First-principles data

compound; space group; method; largest magnetic moment from the spin density integrated over an atomic sphere [μ_B]
NiCr(PO4)2; P21/m; r²SCAN+U; 1.81
SrCo2Al3; Cmcm; r²SCAN; 1.34